| Crystal | Case | Theory | Remark | Result |
|---|---|---|---|---|
| thermal ALD of RhSi on Si-terminated MnP-type RhSi(011) (axes b < a < c) from [RhCl(PF3)2]2, then SiHCl3, then H2 | doses: 10 Pa for 2 s then 100 Pa for 10 s then 100 Pa for 10 s, with 5 s purges | a mean-field microkinetic model on optB88-vdW//rev-vdW-DF2 (worse than guessing on published processes) | this model missed its lab check; growth from the precursor alone may be false; some by-products' volatility is assumed; saturation is unsure, as dense layers rebuild the surface; self-limited growth, off the film's composition, with solid Rh2P favoured; not yet steady | net GPC (Rh, 200 °C) 0.23 atoms/nm²; net GPC (Si, 200 °C) 0.069 atoms/nm² |
| amorphous In-Ga-Zn oxide (In:Ga:Zn = 1:1:2) | O atom (bonded to 1 In, 1 Ga and 2 Zn at 1.83 to 2.22 Å), defect-free, quenched sample 5 | DFT-r2SCAN | such values missed their lab check; a learned potential made the glass | nuclear quadrupole coupling constant C_Q of ¹⁷O -3.00 MHz; asymmetry parameter η of the electric field gradient tensor 0.16 |
| reaction RuI* → Ru* + I* on Ru/Si-terminated CsCl-type RuSi(110) | - | harmonic transition-state theory on rev-vdW-DF2 | this method missed its lab check on barriers | log10 of the forward rate constant in s⁻¹ at 200 °C 6.9; log10 of the forward rate constant in s⁻¹ at 300 °C 7.9; log10 of the forward rate constant in s⁻¹ at 400 °C 8.5; log10 of the reverse rate constant in s⁻¹ at 300 °C, per site at unit coverages 10.8 |
| Ru(0001) with a quarter monolayer of atomic oxygen adsorbed at hcp hollows in a (2×2) arrangement | C atom (bonded to H and 2 C, and to Ru of the surface; C-C 1.42 to 1.46 Å, C-surface Ru 2.36 Å) of intact adsorbed thiophene, adsorbed at an areal density of 0.99/nm² | PBEsol ΔSCF on r2SCAN+rVV10 geometries | its lab check passed, but had no case like this; partly dissociated, with a bond stretched by over 18%; a bond of the surface opens | C 1s XPS peak position on a Fermi-referenced binding-energy scale calibrated with one measured line 284.54 eV |